{"formula": "ordered GeS0.5Se1.5", "sg": "P-1, #2", "xc": "MS1", "density of states within about 0.4 eV of the Fermi level [states/eV per atom]": 0.278}
{"formula": "In6N3PAs2", "sg": "P31m, #157", "case": "at 6 GPa", "xc": "PBEsol", "density of states within about 0.4 eV of the Fermi level [states/eV per atom]": 0.150}
{"formula": "La2SbS", "sg": "C2/m", "xc": "PBEsol", "density of states within about 0.4 eV of the Fermi level [states/eV per atom]": 0.455, "highest zone-centre vibration of the computed cell [cm⁻¹]": 195.2}
{"formula": "In2B4N3P3", "sg": "C222, #21", "xc": "LDA", "density of states within about 0.4 eV of the Fermi level [states/eV per atom]": 0.212}
{"formula": "BaRh2GeP", "sg": "Fmm2, #42", "xc": "SOGGA", "density of states within about 0.4 eV of the Fermi level [states/eV per atom]": 0.446}
{"formula": "intermetallic TiAuAl", "sg": "Cmcm, #63", "xc": "PBEsol", "density of states within about 0.4 eV of the Fermi level [states/eV per atom]": 0.837}
{"formula": "WTiSe3Te", "sg": "P3m1", "xc": "r2SCAN+D3(BJ)", "density of states within about 0.4 eV of the Fermi level [states/eV per atom]": 0.355}
{"formula": "intermetallic MnW3V8", "sg": "P-4m2, #115", "xc": "SCAN", "density of states within about 0.4 eV of the Fermi level [states/eV per atom]": 0.747, "spin polarisation near the Fermi level [%]": 32.39, "largest spin moment on one atom [μB]": 3.467}
{"formula": "dicobalt silicide", "sg": "Fm-3m, #225", "xc": "HSE06", "density of states within about 0.4 eV of the Fermi level [states/eV per atom]": 0.531}
{"formula": "intermetallic Rb2In2PbSn", "sg": "P4mm, #99", "xc": "r2SCAN", "remark": "doubtful", "density of states within about 0.4 eV of the Fermi level [states/eV per atom]": 0.240}
{"formula": "PbGe5SiC", "sg": "Pmm2, #25", "xc": "GFN1-xTB (tight binding)", "density of states within about 0.4 eV of the Fermi level [states/eV per atom]": 0.158, "highest zone-centre vibration of the computed cell [cm⁻¹]": 481.2, "energy of mixing from PbGe5Si2 and PbGe5C2 in the Pmm2 structure [meV/atom]": 89.45}
{"formula": "intermetallic MnRu2Al", "sg": "R-3m, #166", "xc": "N12", "density of states within about 0.4 eV of the Fermi level [states/eV per atom]": 0.464, "largest spin moment on one atom [μB]": 2.305}
{"formula": "intermetallic MnMoCo2", "sg": "P4/mmm, #123", "xc": "WC", "density of states within about 0.4 eV of the Fermi level [states/eV per atom]": 0.865, "spin polarisation near the Fermi level [%]": 1.21, "largest spin moment on one atom [μB]": 1.469}
{"formula": "ordered Zr0.5Ti0.5N", "sg": "C2/m, #12", "xc": "rev-vdW-DF2", "density of states within about 0.4 eV of the Fermi level [states/eV per atom]": 0.397}
{"formula": "intermetallic Nb6PdAu", "sg": "Pm-3, #200", "xc": "PBEsol", "density of states within about 0.4 eV of the Fermi level [states/eV per atom]": 1.118, "shear modulus (Hill average) [GPa]": 74.43, "Young's modulus (Hill average) [GPa]": 198.9, "highest zone-centre vibration of the computed cell [cm⁻¹]": 239.9, "energy of mixing from Nb3Au and Nb3Pd in the Pm-3n structure [meV/atom]": 1.051, "Poisson's ratio (Hill average)": 0.336}
{"formula": "magnesium titanium oxide (MgTi2O4)", "sg": "Fd-3m, #227", "case": "uniaxial strain ∥ [001]: +2%", "xc": "LDA", "density of states within about 0.4 eV of the Fermi level [states/eV per atom]": 0.586}
{"formula": "ordered CaAg4Zn0.5Hg0.5", "sg": "P-6m2, #187", "case": "cell parameters taken from Sr2Ag8ZnHg", "xc": "HSE06", "density of states within about 0.4 eV of the Fermi level [states/eV per atom]": 0.327}
{"formula": "scandium nickel boride (ScNi3B2)", "sg": "P6/mmm, #191", "xc": "PBEsol", "density of states within about 0.4 eV of the Fermi level [states/eV per atom]": 0.649, "highest zone-centre vibration of the computed cell [cm⁻¹]": 687.6}
{"formula": "La4Ir4NiPd", "sg": "C2/m", "xc": "HSE03", "density of states within about 0.4 eV of the Fermi level [states/eV per atom]": 0.478}
{"formula": "intermetallic SrPt2Al9", "sg": "P6/mmm, #191", "xc": "PBEsol", "density of states within about 0.4 eV of the Fermi level [states/eV per atom]": 0.367, "shear modulus (Hill average) [GPa]": 41.18, "Young's modulus (Hill average) [GPa]": 106.7, "elastic constant C11 [GPa]": 157.2, "elastic constant C12 [GPa]": 90.25, "elastic constant C13 [GPa]": 45.94}
{"formula": "312 MAX phase Ti3C2Sn", "xc": "LDA", "density of states within about 0.4 eV of the Fermi level [states/eV per atom]": 0.327}
{"formula": "intermetallic La6TlIn3", "sg": "Pmm2, #25", "xc": "r2SCAN", "density of states within about 0.4 eV of the Fermi level [states/eV per atom]": 0.897, "highest zone-centre vibration of the computed cell [cm⁻¹]": 140.9, "energy of mixing from La3In2 and La3Tl2 in the Immm structure [meV/atom]": 1.332}
{"formula": "intermetallic Ba6Sr2CaZn3", "sg": "Cmm2, #35", "xc": "r2SCAN+SOC", "density of states within about 0.4 eV of the Fermi level [states/eV per atom]": 1.124, "energy of mixing from Ba2SrZn and Ba2CaZn in the P4mm structure [meV/atom]": 1.951}
{"formula": "intermetallic Ta2PtAl3", "sg": "P63/mmc, #194", "case": "cell parameters taken from Ta2NiAl3", "xc": "HSEsol+SOC", "density of states within about 0.4 eV of the Fermi level [states/eV per atom]": 0.272}